First-principles data

NiAl (Pm-3m), dissolved Be, rich limits set by the pure elements or spontaneous vacancies, ignoring other compounds | DFT (r2SCAN) (remark: this method missed its lab check; this route is in doubt) | equilibrium activation energy Q for diffusion via Ni vacancies in the Ni-rich limit, measured from its lowest-energy site: 5.48 eV | activation energy for Al-vacancy-mediated diffusion at equilibrium under Ni-rich conditions, referenced to the most stable site: 3.07 eV | activation energy for Ni-vacancy-mediated diffusion at equilibrium under Al-rich conditions, referenced to the most stable site: 2.59 eV | equilibrium activation energy Q for diffusion via Al vacancies in the Al-rich limit, measured from its lowest-energy site: 4.41 eV